Task: estimate the r2SCAN result for the (10-10) surface plane of rhombohedral Na8Li(CN2)3(N3)3 [R3m, no. 160] (remark: may be polar).
Answer: surface formation energy 0.6 J/m2

Task: estimate the r2SCAN result for the (01-1) surface plane of triclinic Ga3Si6P3N16 [P1, no. 1] (remark: may be polar).
Answer: surface formation energy 2.5 J/m2